Simulation summary

an intermediate of the gas-phase ligand exchange Hf(N(CH3)2)4 + Al(CH3)2Cl → Hf(N(CH3)2)3Cl + Al(N(CH3)2)(CH3)2, singlet, with both the old and the new bonds by ωB97X-D3(BJ) => length of the Hf–N bond that is cleaved in the reaction 2.25 Å, Mayer bond order of the Hf–N bond broken in the reaction 0.56, length of the Al–Cl bond that is cleaved in the reaction 2.26 Å, Mayer bond order of the Al–Cl bond broken in the reaction 0.70, separation of the hafnium and chlorine atoms between which the reaction forms a bond 2.72 Å, Mayer bond order for the hafnium–chlorine bond established in the course of the reaction 0.43
transition state of the gas-phase ligand exchange Hf(N(CH3)2)4 + SiH(CH3)3 → HfH(N(CH3)2)3 + Si(CH3)3(N(CH3)2), singlet pathway by ωB97X-D3(BJ) => Hf-N distance (breaking bond) 2.24 Å, Mayer bond order of the breaking Hf–N bond 0.53, Si-H distance (breaking bond) 1.62 Å, Mayer bond order of the breaking Si–H bond 0.57, length of the forming Hf–H bond 2.08 Å, MBO(Hf···H) for the bond being formed 0.34